{"compound": "rhombohedral Ge4TeSe3", "space_group": "R3m, no. 160", "system": "at 300 K", "method": "r2SCAN+rVV10", "lattice contribution to the thermal conductivity parallel to a [W m⁻¹ K⁻¹]": 2.4, "κph ∥ b [W m⁻¹ K⁻¹]": 2.4, "κL,c [W m⁻¹ K⁻¹]": 1.7}
{"compound": "TiVO3", "space_group": "R-3", "system": "at 300 K", "method": "r2SCAN+U", "lattice contribution to the thermal conductivity parallel to a [W m⁻¹ K⁻¹]": 15, "κph ∥ b [W m⁻¹ K⁻¹]": 15, "κL,c [W m⁻¹ K⁻¹]": 17}
{"compound": "triclinic La2GeO4(CO3)", "space_group": "P-1, no. 2", "system": "at 600 K", "method": "r²SCAN", "lattice contribution to the thermal conductivity parallel to a [W m⁻¹ K⁻¹]": 1.4, "κph ∥ b [W m⁻¹ K⁻¹]": 1.4, "κL,c [W m⁻¹ K⁻¹]": 1.3}
{"compound": "monoclinic CdGeAsP", "space_group": "Cc, no. 9", "system": "at 300 K", "method": "r²SCAN", "lattice contribution to the thermal conductivity parallel to a [W m⁻¹ K⁻¹]": 8.6, "κph ∥ b [W m⁻¹ K⁻¹]": 8.0, "κL,c [W m⁻¹ K⁻¹]": 8.4}